First-principles data

[r2SCAN] reconstructed clean m-HfO2(001) surface, subsequently with O exchanged for 2 Cl (2.8 per nm²), recoil ejection of HfCl from the surface, HfCl with its bridging ligands kicked collectively along the outward normal, 5 Hf–O + 1 Hf–Cl + 1 Cl–Hf bonds to the surface, Hf depth 3.62 Å below the top atom, cell area 1.06 nm², 0 K: mean Bader charge of the Cl bonded to it (before the kick) = -0.71 e, mean Bader charge of the Hf bonded to it (before the kick) = 2.56 e, mean Bader charge of the O bonded to it (before the kick) = -1.27 e